DFT results

We ran r2SCAN on an O atom (bonded to 2 In and 1 Zn; 3.27 Å from the defect) at interstitial H (charge -1; as H on metal; nearest metals In at 1.7 Å, In at 3.0 Å, Ga at 3.2 Å, In at 3.3 Å and Zn at 3.6 Å) in a-InGaZnO4 (low density, 4.75 g/cc) (remark: not checked against measurements; a learned potential made the glass; usually not the lowest form at this charge; without the cell's charged background, about 0.2 eV higher per unit of positive charge; with the core hole its sign may differ) and found that its ΔEB(O 1s, initial state) with respect to the pristine-film O average is -0.35 eV and its initial-state contribution to the O 1s binding energy shift, referenced to the same atom with no defect present is -0.06 eV.
When a surface O atom (bonded to Si, and to Mo of the adsorbate; 0.3 Å below the adsorbate-free surface's top heavy atom) beside the adsorbed product of the step O-MoCl3(OH)* + H2O → O-MoCl2(OH)2* + HCl (earlier: MoCl5 binds at O-H and loses Cl as HCl, then H2O replaces the grafted group's Cl with OH, releasing HCl) on SiO2(101) (α-cristobalite, single SiOH: 4.9 nm⁻²) (surface concentration Γ = 0.61 nm⁻²) is calculated with r²SCAN+rVV10 (remark: the product may have lower forms), the d(O–Si) is 1.65 Å and the d(O–Mo_ads) is 1.81 Å.